4H-SiC [P6_3mc], vacant Si site paired with a substitutional F impurity at the C site, 4H polytype, charge -3, C1 symmetry, atom: the defect's F, with 1 Si as neighbours by PBEsol at r2SCAN's lattice → Einstein frequency along the stiffest axis (all other atoms fixed) 591 cm⁻¹
Si, interstitial F paired with substitutional Pt, charge -1, C1 but nearly Cs symmetry, atom: the defect's F, with 1 Si as neighbours by r²SCAN (remark: further local modes may be missing) → Einstein frequency along the stiffest axis (all other atoms fixed) 605 cm⁻¹, middle principal Einstein frequency of the atom with the rest of the lattice held fixed 198 cm⁻¹, Einstein-oscillator wavenumber ν̃_E for one atom vibrating along its axis of smallest force constant in an otherwise rigid lattice 129 cm⁻¹
alpha-quartz SiO2 [P3_221], substitutional Al impurity at the Si site, charge -1, C2 symmetry, atom: the defect's Al, with 4 O as neighbours by r²SCAN → Einstein frequency along the stiffest axis (all other atoms fixed) 581 cm⁻¹, middle principal Einstein frequency of the atom with the rest of the lattice held fixed 559 cm⁻¹, Einstein-oscillator wavenumber ν̃_E for one atom vibrating along its axis of smallest force constant in an otherwise rigid lattice 546 cm⁻¹